Simulation summary

ZrMo$_2$O$_8$ [P$\bar{3}$m1] by r2SCAN meta-GGA => m$_e$* (DOS) 1.9 mₑ, effective density of states in the conduction band at 300 K 6.5e+19 per cm³, ΔE to next CB 0.00 eV, effective mass of holes 5.8 mₑ, DOS effective mass m*$_{DOS}$ (holes) 15 mₑ, VB effective density of states at 300 K 1.5e+21 per cm³
SrMgAuGa$_2$ [Imm2] by r2SCAN meta-GGA => elastic tensor component C$_{44}$ 35.8 GPa, elastic tensor component C$_{55}$ 33.6 GPa, elastic tensor component C$_{66}$ 28.7 GPa
Cs$_3$Nb$_2$I$_9$ [P6$_3$/mmc] by HSE06 hybrid DFT => highest Nb on-site moment magnitude within atom-centered spheres 0.66 μ_B
monoclinic Na4P4O12·4H2O [P21/c] by r2SCAN meta-GGA => energy separation between the two highest valence bands 0.00 eV
Li$_2$AgI$_3$ [Cc] by r2SCAN+rVV10 => electron effective mass along [101] 0.32 mₑ, electron effective mass along [010] 0.36 mₑ, electron effective mass along [10$\bar{1}$] 0.36 mₑ
Cu$_6$Au [R$\bar{3}$m] by r2SCAN meta-GGA => first-neighbor distance r(Cu–Cu) 2.40 Å, Cu–Au nearest-neighbor distance 2.56 Å
ScHf$_3$Zn$_4$ [Pmmm] by r2SCAN meta-GGA => scandium 3d density of states at the Fermi energy per eV per scandium atom 1.02, hafnium 5d density of states at the Fermi energy per eV per hafnium atom 1.00, zinc 3d density of states at the Fermi energy per eV per zinc atom 0.014
Y$_2$Pd$_4$InSi$_3$ [P$\bar{4}$m2] by r2SCAN meta-GGA => Y 4d PDOS per atom integrated over occupied states 2.0, Y 4d-band center vs. E$_F$ (occupied states) -2.48 eV, Pd 4d PDOS per atom integrated over occupied states 9.2, Pd 4d-band center vs. E$_F$ (occupied states) -3.93 eV, In 5s PDOS per atom integrated over occupied states 1.1, In 5s-band center vs. E$_F$ (occupied states) -6.38 eV
La2Cu7Al12 [P-3] by r2SCAN meta-GGA => La 5d PDOS per atom integrated over occupied states 2.4, La 5d-band center vs. E$_F$ (occupied states) -2.51 eV, La 4f PDOS per atom integrated over occupied states 0.2, La 4f-band center vs. E$_F$ (occupied states) -1.80 eV, Cu 3d PDOS per atom integrated over occupied states 9.7, Cu 3d-band center vs. E$_F$ (occupied states) -3.96 eV
V$_5$W(PO$_4$)$_6$ [P1] by r2SCAN+U => average Bader volume of V 9.5 Å³, average Bader volume of W 9.8 Å³, average Bader volume of P 2.8 Å³, average Bader volume of O 15.2 Å³
Mg$_2$ZrIn$_4$ [I4/mmm] by r2SCAN meta-GGA => 450 nm reflectance 62 %, 550 nm reflectance 61 %, 633 nm reflectance 64 %, 650 nm reflectance 63 %
Sc2Pd6Ga [R-3m] by r2SCAN meta-GGA => formation energy per atom -0.72 eV/atom
Ba$_3$Ag$_4$Zn$_4$ [Immm] by r2SCAN meta-GGA => elastic tensor component C$_{11}$ 46.5 GPa, elastic tensor component C$_{12}$ 25.3 GPa, elastic tensor component C$_{13}$ 37.0 GPa, elastic tensor component C$_{22}$ 58.5 GPa, elastic tensor component C$_{23}$ 40.4 GPa, elastic tensor component C$_{33}$ 54.3 GPa
CuMnFeS$_4$ [P4$_1$22] by r2SCAN meta-GGA => atomic volume 17.1 Å3/atom
C$_2$H$_7$N$_5$O$_4$ [P2$_1$/c] by r2SCAN+rVV10 => N 2p PDOS per atom integrated over occupied states 3.3, occupied N 2p band center relative to the valence band maximum -5.70 eV
Th2AuSi3 [P-6m2] by r2SCAN meta-GGA => formation energy per atom -0.80 eV/atom
CsNdCr2O8 [P2/c] by r2SCAN meta-GGA (remark: 4f levels left out) => computed direct gap E$_g$^dir 3.20 eV
Rb$_2$CdI$_2$Cl$_2$ [Ama2] by r2SCAN+rVV10 => formation energy relative to the convex hull 33 meV per atom, cohesion energy 2.84 eV/atom, D$_{calc}$ 3.85 g/cm3, energy of formation including the spin-orbit interaction -1.611 eV/atom
BaMg$_5$Ge$_2$ [Immm] by r2SCAN meta-GGA => elastic tensor component C$_{11}$ 88.7 GPa, elastic tensor component C$_{12}$ 18.6 GPa, elastic tensor component C$_{13}$ 24.1 GPa, elastic tensor component C$_{22}$ 96.9 GPa, elastic tensor component C$_{23}$ 17.7 GPa, elastic tensor component C$_{33}$ 91.5 GPa
BaIrGa$_3$ [Imma] by r2SCAN meta-GGA => formation energy per atom -0.59 eV/atom
Ca$_3$SbP [Pmma] by r2SCAN+rVV10 => ε″ (interband, 0.5 eV) 0.18, ε″ (interband, 0.75 eV) 0.16, ε″ (interband, 1 eV) 0.20, ε″ (interband, 1.25 eV) 0.87, ε″ (interband, 1.5 eV) 1.8, ε″ (interband, 2 eV) 3.5
CmBr$_2$Cl [Pm] by HSE06 hybrid DFT => computed direct gap E$_g$^dir 4.64 eV, computed E$_g$^SOC 4.28 eV
SrCaAuN [Cmcm] by r2SCAN meta-GGA => Ca–N nearest-neighbor distance 2.43 Å, Sr–N nearest-neighbor distance 2.56 Å, first-neighbor distance r(Au–Au) 2.93 Å
Zr4MnZn3 [P4/mmm] by r2SCAN meta-GGA => ε′(633 nm) 3.8, Im(ε) at 633 nm 22
Y$_2$TiSnO$_7$ [Imma] by r2SCAN meta-GGA => average Bader volume of Y 12.4 Å³, average Bader volume of Ti 6.8 Å³, average Bader volume of Sn 9.8 Å³, average Bader volume of O 13.3 Å³
HgIn$_2$IBr [C2/m] by r2SCAN+rVV10 => formation energy relative to the convex hull 94 meV per atom, cohesion energy 2.21 eV/atom, D$_{calc}$ 6.09 g/cm3, energy of formation including the spin-orbit interaction -0.395 eV/atom
ZrH$_2$I$_2$Br$_2$ [C2/m] by r2SCAN+rVV10 => formation energy per atom -0.90 eV/atom
Nb12RuIn3 [Pmmm] by r2SCAN meta-GGA => ε″ (interband, 0.5 eV) 152, ε″ (interband, 0.75 eV) 73, ε″ (interband, 1 eV) 54, ε″ (interband, 1.25 eV) 46, ε″ (interband, 1.5 eV) 40, ε″ (interband, 2 eV) 30
Cs$_2$PuCl$_4$F$_2$ [C2/m] by r2SCAN+U => magnitude of the Pu spin magnetic moment with spin-orbit coupling 3.31 μ_B, net μ$_{spin}$ (SOC) 3.86 μB per formula unit
TmRhSn [P$\bar{6}$2m] by r2SCAN meta-GGA => average interband ε₂ between 800 and 2500 nm 22
TiNi$_4$Zn [F$\bar{4}$3m] by r2SCAN meta-GGA => Ti 3d PDOS per atom integrated over occupied states 3.0, Ti 3d-band center vs. E$_F$ (occupied states) -2.43 eV, Ni 3d PDOS per atom integrated over occupied states 8.9, Ni 3d-band center vs. E$_F$ (occupied states) -2.30 eV, Zn 3d PDOS per atom integrated over occupied states 10, Zn 3d-band center vs. E$_F$ (occupied states) -7.50 eV
Ba$_2$Pt$_3$SbO$_{12}$ [R$\bar{3}$m] by r2SCAN meta-GGA => Drude plasma energy ħΩ_p 1.72 eV, rms band velocity at the Fermi level 2.30 ×10⁵ m/s, resistivity–mean free path product (ρλ) 43.4 ×10⁻¹⁶ Ω m², lowest plasma frequency ω$_p$ 1.07 eV, plasma frequency along the direction where it is highest 1.97 eV, resistivity–mean free path product along the best axis 36.0 ×10⁻¹⁶ Ω m²